Crystal & Symmetry & Case & Theory & Remark & Result \\
\hline
amorphous GaZnO_x (Ga/Zn = 2/1) & - & H atom (neighbours Ga at 1.54 Å (which has 3 O), Zn at 2.07 Å (4 O); nearest O at 2.17 and 2.71 Å) at an O vacancy holding one H (charge +1; as H on metal; the missing O was bonded to 2 Ga and 1 Zn; nearest metals Ga at 2.1 Å, Zn at 2.4 Å, Ga at 2.5 Å, Ga at 2.6 Å and Zn at 3.2 Å) & LAK on r2SCAN geometries & such values missed their lab check, which had only other elements; a learned potential made the glass & nuclear quadrupole coupling constant C_Q of ²H 0.079 MHz; electric-field-gradient (EFG) asymmetry η 0.22 \\
ordered Hf0.5Zr0.5O2 & Pc, No. 7 & Si_Hf, net spin moment: 0 μB for charge 0, 1 μB for charge -1, metastable defect configuration for charge -1 & DD-r2SCAN & it has rearranged away from the named sites; such values missed their lab check & vertical electron photoionization energy of the defect in charge state -1 1.79 eV \\
bare Co(0001) & - & band of the N-H stretch of NH bonded to C and two Co (one mode per cell) at the reacting site after the step aniline → NHPh* + H* (aniline dissociates at a bond to H), 0.8 nm² cell & GGA-PBEsol & the product may have lower forms & mean length of the bonds involved in the stretch 1.036 Å \\
a-InGaZnO4 surface at a coverage of 6.9 OH/nm² & - & band of the antisymmetric Si-O stretch of O bonded to Ga and Si (one mode per cell) at the reacting site after the step O-H* + O-Si(SiCl3)Cl2* → (O)2Si(SiCl3)Cl* + HCl (earlier: Si2Cl6 binds at O-H and loses Cl as HCl; SiCl3 = trichlorosilyl), cell area 1.2 nm² & r2SCAN+rVV10 & not checked against measurements; one small patch, and a learned potential made the glass; the product may have lower forms & IR band intensity per simulation cell (electric field along the surface normal) 4.4 km/mol \\
near-interface Si dangling bond with two Si and one Ge back-bonds at SiO2 on Si-strained Si0.75Ge0.25(110) & - & 0.8 Å into the Si0.75Ge0.25 from interface 2, total charge +1, reaction: Si-H + H in a bond of the channel → bare Si + H2 & HSE06 & one path at one site in one model; an end point may not be fully relaxed; the path dips below its end; the reactants have a lower arrangement; this method missed its lab check & ΔE_rxn 0.17 eV \\
amorphous 2:3:1 indium-gallium-zinc oxide & - & O atom (neighbours Ga at 1.88 Å (which has 4 O), Ga at 1.88 Å (4 O), Ga at 1.89 Å (5 O)), undefected host, quenched structure no. 3, broadening width 1 eV, energies corrected to reproduce the experimental peak in ZnO & r2SCAN with a full core hole & not checked against measurements; a learned potential made the glass & O K-edge absorption cross section at the 1st of 2 peaks 1.32 Mb; O K-edge XAS peak cross-section (peak 2 of 2) 1.02 Mb \\
cuprite Cu2O & - & Zn_Cu, charge -1, atom: O with 3 Cu at 1.83 to 1.88 Å and 1 Zn at 1.98 Å, 2.0 Å from the defect & PBEsol ΔSCF on r2SCAN geometries & such values missed their lab check; less sure, as charge may have moved towards the hole & O 1s binding energy shift with respect to the pristine bulk -1.00 eV \\
4H-SiC & - & Pt_Si, 4H polytype, charge -1, spin 3/2, on the hexagonal site of Si, about C3v symmetry, nucleus: Pt with 4 C at 2.07 to 2.09 Å, part of the defect and with the most spin & r2SCAN on HSE06 geometries & transition-metal guests' couplings missed their lab check; much of the isotropic part may be the PAW potential's error; the orbital term is left out, and may be large; in a test radical the isotropic part was over 25% off the all-electron value & isotropic ¹⁹⁵Pt hyperfine coupling constant A_iso -407 MHz \\